DFT results

PBEsol predicts that an NbOI2-type monolayer of NbOBr2 (at -4% biaxial strain, relaxed from a polar start) (remark: not checked against measurements; it has no polar well) has a lattice constant along the metal-oxygen chain axis of 3.709 Å, a lattice constant along the halogen-bridged axis of 6.687 Å, a separation of the two outermost atomic planes of 4.21 Å, a metal dimerization (long minus short metal-metal distance across the halogen bridges) of 0.836 Å, a 2D stress along the metal-oxygen chain axis (positive if tensile) of -6.98 N/m and a 2D stress along the halogen-bridged axis (positive if tensile) of -2.89 N/m.
PBEsol predicts that a monolayer of NbOCl₂ isostructural with NbOI₂ (at +1% biaxial strain, relaxed from a polar start) (remark: not checked against measurements) has a lattice constant along the metal-oxygen chain axis of 3.907 Å, a lattice constant along the halogen-bridged axis of 6.717 Å, a separation of the two outermost atomic planes of 3.85 Å, a metal dimerization (long minus short metal-metal distance across the halogen bridges) of 0.824 Å, a 2D in-plane polarisation of 175 pC/m and an effective charge per metal atom averaged over the polar displacement of 9.7 e.